Calculated properties

1. gaseous B(vinyl)Cl2⁺, doublet, cation of: dichloro(vinyl)borane: ωB97X-D3(BJ) r(B-C) (center to ligand) 1.592 angstrom, shortest center-to-ligand B-Cl distance 1.692 angstrom, longest B–Cl distance from the central atom to a ligand 1.722 angstrom, smallest angle between B–C and B–Cl bonds at the same B atom 107 deg, largest angle subtended at B by C and Cl 124 deg, chlorine–boron–chlorine angle 129 deg
2. gaseous [BPh3]2: PBE0-D3(BJ) B-C bond distance, center to ligand 1.560 angstrom, IAO atomic charge at the B centre 0.24 e, QTAIM atomic charge q(B) at the central atom 2.00 e, r(M···M) between the two central atoms 3.943 angstrom
3. Cu [Fm-3m], B-C pair (interstitial B and interstitial C), 108-site supercell: r²SCAN d(B–C) in the lowest-energy structure found 1.56 angstrom
4. TaH(CH3)2Cl2···BH2CH3 product complex formed by gas-phase ligand exchange between Ta(CH3)3Cl2 and BH3, calculated as a singlet: ωB97X-D3(BJ) B–C distance (bond formed in the reaction) 1.57 angstrom, B-C MBO (bond formed on reaction) 1.27
5. gaseous B(CF3)3, name: tris(trifluoromethyl)borane: ωB97X-D3(BJ) r(B-C) (center to ligand) 1.609 angstrom, carbon–boron–carbon angle 120 deg
6. intermediate of the gas-phase ligand exchange Al(CH3CH(CH3)O)(CH3)2 + BH3 → AlH(CH3CH(CH3)O)(CH3) + BH2CH3, spin multiplicity 1, containing both the breaking and the forming bonds: ωB97X-D3(BJ) B–C distance (bond formed in the reaction) 1.70 angstrom, B-C MBO (bond formed on reaction) 0.82
7. gaseous BMe3(AsH3): PBE0-D3(BJ) B-C bond distance, center to ligand 1.568 angstrom, B-As bond distance, center to ligand 3.572 angstrom, IAO atomic charge at the B centre 0.39 e, QTAIM atomic charge q(B) at the central atom 2.01 e
8. gaseous BMe3(NMe3), name: trimethyl(trimethylamine)boron: ωB97X-D3(BJ) r(B-C) (center to ligand) 1.627 angstrom, distance between B and N 1.740 angstrom, carbon–boron–carbon angle 112 deg, ∠C–B–N 107 deg
9. gaseous BMe3(NCMe), name: (acetonitrile)trimethylboron: ωB97X-D3(BJ) r(B-C) (center to ligand) 1.620 angstrom, distance between B and N 1.666 angstrom, carbon–boron–carbon angle 114 deg, ∠C–B–N 104 deg
10. gaseous [B(iPr)3]2: PBE0-D3(BJ) B-C bond distance, center to ligand 1.579 angstrom, IAO atomic charge at the B centre 0.37 e, QTAIM atomic charge q(B) at the central atom 1.96 e, r(M···M) between the two central atoms 6.197 angstrom
11. the reactant complex of the gas-phase ligand exchange Pt(MeCp)(CH3)3 + BCl3 → Pt(MeCp)(CH3)2Cl + BCl2CH3, singlet: ωB97X-D3(BJ) B–C distance (bond formed in the reaction) 4.15 angstrom, B-C MBO (bond formed on reaction) 0.00
12. an intermediate of the gas-phase ligand exchange Rh(CH2CHCH2)3 + BH3 → RhH(CH2CHCH2)2 + BH2CH2CHCH2, singlet, with both the old and the new bonds: ωB97X-D3(BJ) B–C distance (bond formed in the reaction) 1.62 angstrom, B-C MBO (bond formed on reaction) 0.98
13. gaseous BMeCl⁻, singlet, anion of: chloro(methyl)boron: ωB97X-D3(BJ) distance between B and C 1.606 angstrom, distance between B and Cl 1.921 angstrom, ∠C–B–Cl 103 deg
14. the transition state of the gas-phase ligand exchange Ni(CH2CHCH2)Cp + BH3 → NiHCp + BH2CH2CHCH2, singlet path, step 1 of 2: ωB97X-D3(BJ) B–C distance (bond formed in the reaction) 2.13 angstrom, B-C MBO (bond formed on reaction) 0.36
15. gaseous B(CF3)⁺, doublet, cation of: (trifluoromethyl)boron: ωB97X-D3(BJ) distance between B and C 1.727 angstrom
16. gaseous B(CO)⁻, triplet, anion of: carbonylboron: ωB97X-D3(BJ) distance between B and C 1.459 angstrom
17. gaseous BMe2Cl: PBE0-D3(BJ) B-C bond distance, center to ligand 1.557 angstrom, B-Cl bond distance, center to ligand 1.772 angstrom, IAO atomic charge at the B centre 0.34 e, QTAIM atomic charge q(B) at the central atom 2.02 e
18. gaseous BMe2(OtBu), name: (tert-butoxy)dimethylborane: ωB97X-D3(BJ) r(B-C) (center to ligand) 1.588 angstrom, distance between B and O 1.361 angstrom, carbon–boron–carbon angle 119 deg, smallest angle between B–C and B–O bonds at the same B atom 115 deg, largest angle subtended at B by C and O 126 deg
19. gaseous BMe(OtBu)⁻, singlet, anion of: (tert-butoxo)(methyl)boron: ωB97X-D3(BJ) r(B-C) (center to ligand) 1.617 angstrom, distance between B and O 1.408 angstrom, ∠C–B–O 106 deg
20. gaseous BMe(NMe2)⁺, singlet, cation of: (dimethylamido)(methyl)boron: ωB97X-D3(BJ) r(B-C) (center to ligand) 1.503 angstrom, distance between B and N 1.318 angstrom, ∠C–B–N 179 deg
21. gaseous BMeCl2⁺, doublet, cation of: dichloro(methyl)borane: ωB97X-D3(BJ) distance between B and C 1.809 angstrom, shortest center-to-ligand B-Cl distance 1.667 angstrom, longest B–Cl distance from the central atom to a ligand 1.680 angstrom, smallest angle between B–C and B–Cl bonds at the same B atom 105 deg, largest angle subtended at B by C and Cl 117 deg, chlorine–boron–chlorine angle 138 deg
22. gaseous BMe(NH2)2, name: diamino(methyl)borane: ωB97X-D3(BJ) distance between B and C 1.588 angstrom, r(B-N) (center to ligand) 1.422 angstrom, ∠C–B–N 120 deg, nitrogen–boron–nitrogen angle 120 deg
23. gaseous BEt2: PBE0-D3(BJ) B-C bond distance, center to ligand 1.545 angstrom, IAO atomic charge at the B centre 0.23 e, QTAIM atomic charge q(B) at the central atom 1.37 e
24. gaseous BMe2(NHtBu)⁺, doublet, cation of: (tert-butylamino)dimethylborane: ωB97X-D3(BJ) r(B-C) (center to ligand) 1.560 angstrom, distance between B and N 1.497 angstrom, carbon–boron–carbon angle 126 deg, smallest angle between B–C and B–N bonds at the same B atom 117 deg, largest angle subtended at B by C and N 118 deg
25. gaseous [BMe2(OEt)]2: PBE0-D3(BJ) B-C bond distance, center to ligand 1.592 angstrom, B-O bond distance, center to ligand 1.562 angstrom, IAO atomic charge at the B centre 0.41 e, QTAIM atomic charge q(B) at the central atom 2.12 e, r(M···M) between the two central atoms 2.261 angstrom
26. gaseous [B(iBu)3]2: PBE0-D3(BJ) B-C bond distance, center to ligand 1.575 angstrom, IAO atomic charge at the B centre 0.34 e, QTAIM atomic charge q(B) at the central atom 1.98 e, r(M···M) between the two central atoms 4.140 angstrom
27. gaseous BMe(OH)2: PBE0-D3(BJ) B-C bond distance, center to ligand 1.570 angstrom, shortest centre–ligand B–O bond length 1.362 angstrom, upper end of the range of central B to ligand O distances 1.373 angstrom, IAO atomic charge at the B centre 0.61 e, QTAIM atomic charge q(B) at the central atom 2.25 e
28. gaseous [B(nPr)3]2: PBE0-D3(BJ) B-C bond distance, center to ligand 1.571 angstrom, IAO atomic charge at the B centre 0.36 e, QTAIM atomic charge q(B) at the central atom 1.99 e, r(M···M) between the two central atoms 3.908 angstrom
29. transition state of the gas-phase ligand exchange Pt(MeCp)(CH3)3 + BH3 → PtH(MeCp)(CH3)2 + BH2CH3, singlet reaction channel: ωB97X-D3(BJ) B-C distance (forming bond) 2.19 angstrom, Mayer's bond order for the nascent boron-carbon bond 0.29
30. intermediate minimum on the potential energy surface for the gas-phase ligand exchange B(CH3)3 + Zn(C2H5)2 → B(CH2CH3)(CH3)2 + Zn(C2H5)(CH3), spin multiplicity 1, containing both the breaking and the forming bonds: ωB97X-D3(BJ) scissile B–C bond distance 1.72 angstrom, Mayer bond order for the boron–carbon bond that undergoes cleavage in the reaction 0.94, scissile Zn–C bond distance 2.32 angstrom, Mayer bond order for the zinc–carbon bond that undergoes cleavage in the reaction 0.20, B–C distance (bond formed in the reaction) 1.70 angstrom, B-C MBO (bond formed on reaction) 0.93
31. gaseous BMeI⁻, singlet, anion of: iodo(methyl)boron: ωB97X-D3(BJ) distance between B and C 1.600 angstrom, distance between B and I 2.451 angstrom, ∠C–B–I 100 deg
32. gaseous B(iBu)Cl2: PBE0-D3(BJ) B-C bond distance, center to ligand 1.555 angstrom, B-Cl bond distance, center to ligand 1.752 angstrom, IAO atomic charge at the B centre 0.23 e, QTAIM atomic charge q(B) at the central atom 2.02 e